| crystal | system | theory | remark | core-level Hf 4f7/2 binding energy (from the vacuum level of the adsorbate-free surface, calibrated to one measured line) [eV] |
|---|---|---|---|---|
| hydroxylated monoclinic HfO2(001), with 7.6 bridging OH per nm² | surface Hf atom (bonded to 6 O, and to O of the adsorbate; 1.1 Å below the adsorbate-free surface's top heavy atom) beside intact adsorbed RuO4, coverage 0.95 per nm² | PBEsol ΔSCF on r2SCAN+rVV10 geometries | its lab check passed, but had no case like this; its calibration, in a metal, may not carry over; less sure for a transition metal in a compound | 21.12 |